Simulation summary

polar o-phase (Pca21) ZrO2 (010) film with 6 layers of metal ions and vacuum on both sides, polar axis c, with 1 × (O added as a peroxide) on each face per 27 Å² cell; r2SCAN+rVV10 (remark: not checked against measurements); mean bond length of peroxide O bound to 2 cations (at the surface) 2.23 Å; mean Bader charge of peroxide O bound to 2 cations (at the surface) -0.69 e
a free-standing (001) film of 6 cation layers cut from monoclinic (P21/c) HfO2, with 1 × (O added as a peroxide) on each face per 26 Å² cell; r2SCAN+rVV10 (remark: not checked against measurements); mean bond length of peroxide O bound to 2 cations (at the surface) 2.19 Å; mean Bader charge of peroxide O bound to 2 cations (at the surface) -0.70 e
polar o-phase (Pca21) Hf0.5Zr0.5O2 (100) film with 6 layers of metal ions and vacuum on both sides, polar axis c, Hf and Zr in alternate planes, with 2 × (O added as a peroxide) on each face per 26 Å² cell; r2SCAN+rVV10 (remark: not checked against measurements); mean bond length of peroxide O bound to 2 cations (at the polarization's positive face) 2.13 Å; mean Bader charge of peroxide O bound to 2 cations (at the polarization's positive face) -0.69 e